Computed values

HF adsorbed on bare Si(100), with buckled dimers (p(2×2)), coverage 0.85 per nm², reacted: split into F (on Si) and H (on Si), 1 F-H bond opened | HSE06-D3//r²SCAN+rVV10 (remark: the same calculation in r2SCAN+rVV10 missed its lab check; other products may be lower) | energy change on reactive adsorption of the gas-phase molecule (negative if exothermic): -2.89 eV
adsorbed NH on TMS-capped α-cristobalite SiO2(101), 2.4 O-TMS/nm² and 2.4 OH/nm², coverage 0.61 per nm², reacted: CH4N (with CH3 from the surface, on Si) | HSE06-D3//r²SCAN+rVV10 (remark: not checked against measurements; one of several forms of this termination; other products may be lower) | energy change on reactive adsorption of the gas-phase molecule (negative if exothermic): -4.51 eV
Hf(NEt2)4 adsorbed on amorphous Al2O3 with 7.2 OH per nm², coverage 0.45 per nm², reacted: HfC16H41N4 (with H from the surface, on O) | HSE06-D3//r²SCAN+rVV10 (remark: not checked against measurements; one small patch, and a learned potential made the glass; the surface is metastable, as it has a lower form; other products may be lower) | energy change on reactive adsorption of the gas-phase molecule (negative if exothermic): -2.56 eV
acetic acid adsorbed on hydroxylated monoclinic HfO2(-111), with 2.3 terminal OH, 2.3 bridging OH and 2.3 H2O per nm², coverage 0.76 per nm², reacted: split into C2H3O2 (on Hf) and H (on O), 1 O-H bond opened | ωB97M-V//r²SCAN+rVV10 (remark: not checked against measurements; other products may be lower) | energy change on reactive adsorption of the gas-phase molecule (negative if exothermic): -1.72 eV
H2O on clean anatase TiO2(001), coverage 0.78 per nm², reacted: split into OH (on Ti) and H (on O), 1 O-H bond opened | r²SCAN+rVV10 (remark: not checked against measurements; the real surface's reconstruction is left out) | energy change on reactive adsorption of the gas-phase molecule (negative if exothermic): -2.11 eV
AlEt3 adsorbed on Si0.5Ge0.5(100)-(2×1), with one H on each dimer atom, coverage 0.82 per nm², reacted: split into AlC4H10 (on Ge) and C2H5 (on Si), 1 Al-C bond opened | r²SCAN+rVV10 (remark: not checked against measurements; one random arrangement of the alloy; counts from the monomer, though the vapour can be largely dimers; other products may be lower) | energy change on reactive adsorption of the gas-phase molecule (negative if exothermic): -0.98 eV